Computed values

G0W0@r2SCAN, before the exciton run on In2S3 (I41/amd) finished: calculated band gap by G0W0, before the exciton = 2.07 eV
G0W0@r2SCAN, before the exciton run on berlinite (AlPO4) (P3121) finished: calculated band gap by G0W0, before the exciton = 9.77 eV
G0W0@r2SCAN, before the exciton run on Mg8Cd3SnS12 (P1) finished: calculated band gap by G0W0, before the exciton = 2.84 eV
G0W0@r2SCAN, before the exciton run on barite-type BaSeO4 finished: calculated band gap by G0W0, before the exciton = 7.50 eV